Formula  Case  Theory  Remark  min E_seg vs. substitutional solute in bulk Cu (E_seg < 0: segregation favored) [eV]
Co at the fcc Cu Σ17(410)[001] symmetric tilt grain boundary  solute coverage of one atom per 0.79 nm²  r2SCAN  this method missed its lab check  -0.12